Calculated properties

| Crystal | Space group | System | Method | Remark | γ_surf [J m-2] | experiment |
|---|---|---|---|---|---|---|
| WMo3 | C2/m, #12 | (100) facet, 8.9 Å thick film | rev-vdW-DF2 | doubtful: it includes the strain energy of another functional's geometry | 3.3 | - |
| C16 Zr2Ni | - | (101) facet, 10.2 Å thick film | PET-OMAD-S (machine-learned potential) | - | 1.8 | - |
| Zn5S3Se2 | C2, #5 | (100) facet, 17.3 Å thick film | GGA-PBEsol | - | 0.9 | - |
| wurtzite ZnO | P63mc | (10-10) surface, 8.4 Å film | GGA-PBEsol | - | 1.0 | - |
| body-centered cubic tungsten | - | (111) facet, 10.1 Å thick film | CHGNet 0.3.0 (machine-learned potential) | - | 3.0 | W (Im-3m): mean surface energy = 2.9 J/m² |
| LaAl2Pb2 | P-3m1, #164 | (10-11) facet, 10.9 Å thick film | GGA-PBE | - | 0.6 | - |
| TiMoPt2Ni2 | Cm, #8 | (010) facet, 4.1 Å thick film | MACE-MPA-0 (machine-learned potential) | - | 2.1 | - |
| Ni2GeSi | Pmn21, #31 | (010) facet, 10.7 Å thick film | GGA-PBE | - | 1.6 | - |
| molybdenum (Mo) | Im-3m, #229 | (110) facet, 11.2 Å thick film | r²SCAN | doubtful: it includes the strain energy of another functional's geometry | 3.0 | Mo (Im-3m): mean surface energy = 1.96 J/m² (at melting point) |
| boron thiophosphate (BPS4) | I-4, #82 | (100) facet, 7.9 Å thick film | PW91 | doubtful: it includes the strain energy of another functional's geometry | 0.5 | - |
| CsCl-type LiPd | Pm-3m, #221 | (110) facet, 4.2 Å thick film | GGA-PBE | - | 1.0 | - |
| NiCuIn | P3m1, #156 | (11-20) facet, 6.3 Å thick film | MACE-MPA-0 (machine-learned potential) | - | 1.0 | - |
| lithium metasilicate (Li2SiO3) | Cmc21, #36 | (110) facet, 13.7 Å thick film | rigid-ion Morse (force field) | - | 1.8 | - |
| AuCuBi | P4/nmm | (100) surface, 8.4 Å film | GGA-PBEsol | - | 0.8 | - |
| body-centered cubic niobium | - | (001) facet, 11.6 Å thick film | PET-MAD-S 1.6 (machine-learned potential) | - | 2.5 | Nb (Im-3m): mean surface energy = 2.1 J/m² (high temperature, near melting point) |
| WMoGe2Si2 | Amm2, #38 | (010) facet, 9.3 Å thick film | GGA-PBE | - | 1.9 | - |
| tantalum (Ta) | Im-3m, #229 | (110) facet, 16.4 Å thick film | EAM (force field) | - | 2.0 | Ta (Im-3m): mean surface energy = 2.5 J/m² (solid-vapor, at the melting point) |
| δ-tungsten mononitride | - | (11-20) facet, 8.6 Å thick film | PW91 | doubtful: it includes the strain energy of another functional's geometry | 1.6 | - |
| RuCoGeSi | P21 | (100) surface, 4.6 Å film | DFT-LDA | doubtful: it includes the strain energy of another functional's geometry | 2.4 | - |
| NbCoSn | F-43m | (110) surface, 4.2 Å film | PET-OMat-S (machine-learned potential) | - | 1.8 | - |
| iron (Fe) | Fm-3m, #225 | (110) facet, 7.2 Å thick film | GGA-PBE | doubtful: it includes the strain energy of another functional's geometry | 3.2 | Fe (Im-3m): mean surface energy = 2.1 J/m² (generally measured just below the melting point) |
| rock-salt potassium fluoride | - | (001) facet, 10.6 Å thick film | GGA-PBEsol | - | 0.2 | - |
| HfTaN2 | P-6m2, #187 | (11-20) facet, 4.6 Å thick film | GGA-PBE | - | 2.3 | - |
| ZnTe | F-43m | (110) surface, 8.7 Å film | WC | doubtful: it includes the strain energy of another functional's geometry | 0.4 | surface energy = 0.56 J/m² ((110) face, fracture energy, fracture experiments) |
| potassium hexafluoroplatinate(IV) (K2PtF6) | P-3m1, #164 | (10-10) facet, 10.2 Å thick film | GGA-PBE | - | 0.2 | - |
| InAl2BP4 | P3m1, #156 | (11-20) facet, 9.4 Å thick film | r²SCAN | - | 0.4 | - |
| Mg3Zn2O5 | C2/m, #12 | (100) facet, 17.3 Å thick film | DFT-LDA | doubtful: it includes the strain energy of another functional's geometry | 3.2 | - |
| anti-CdI2-type tantalum hemicarbide | - | (11-20) facet, 4.6 Å thick film | GGA-PBE | doubtful: it includes the strain energy of another functional's geometry | 3.5 | - |
| zinc metasilicate (ZnSiO3) | C2/m, #12 | (001) facet, 11.0 Å thick film | MACE-MPA-0 (machine-learned potential) | - | 0.7 | - |
| wurtzite InN | P63mc | (10-10) surface, 12.2 Å film | CHGNet 0.3.0 (machine-learned potential) | - | 0.6 | - |
| VAl | P4/mmm, #123 | (110) facet, 11.3 Å thick film | GGA-PBEsol | doubtful: it includes the strain energy of another functional's geometry | 2.0 | - |
| hexagonal lutetium oxide | - | (0001) facet, 17.2 Å thick film | GGA-PBEsol | - | 0.9 | - |